Calculated properties

compound; symmetry; system; theory; remark; result; measured
InGaSSe; -; atomically thin sheet, 180°-twisted bilayer, Se-on-S stacking; PBEsol+D3; doubtful; ionization energy 5.8 eV; -
orthorhombic titanium tungsten molybdenum silicide Ti2WMoSi4; Pmm2, orthorhombic; -; PBE; -; density of states within about 0.4 eV of the Fermi level 0.456 states/eV per atom; -
In2TeSe; -; atomically thin sheet, 180°-twisted bilayer, Se-on-Te stacking; optB88-vdW; doubtful; electron affinity 3.9 eV; -
hexagonal Y2O3; P-3m1, trigonal; -; PBEsol; -; static permittivity 19; Y2O3 (Ia-3): static permittivity 15 (approximate value)
ZrSnS2Se2; P2221; 2 + 2 superlattice; PBE; -; volume 34 Å³/atom; -
orthorhombic Cu2ClBr; Pmc21, orthorhombic; -; PBE+D3; doubtful: it includes the strain energy of another functional's geometry; energy of formation -0.4 eV/atom; -
WMoSeSTe2; P3m1; 1 + 1 superlattice; HSE06@PBE; -; computed band gap 0.8 eV; -
tetragonal KLaTiRuO6; P4/mmm, tetragonal; 2:2 superlattice; PBEsol; -; "density 5.921 g/cm³; mean distance to the nearest neighbour 2.094 Å; lattice constant a 3.898 Å; lattice constant c 15.62 Å; mean distance from Ru to its 6 nearest neighbours 1.964 Å; mean distance from Ti to its 6 nearest neighbours 1.952 Å"; -